Calculated properties

compound, symmetry, functional, modulus of rigidity (G) [GPa], Young's modulus [GPa], Poisson's ratio, crystallographic density D_x [g/cm3], bulk modulus B [GPa], universal anisotropy index (5G_V/G_R + K_V/K_R − 6)
La4MgCo, "F-43m, no. 216", r²SCAN, 11.4, 31.2, 0.37, 5.95, 39.9, 1.1
GaCrSbO6, P42nm, r2SCAN+U, 97.9, 257, 0.31, 6.07, 227, 1.4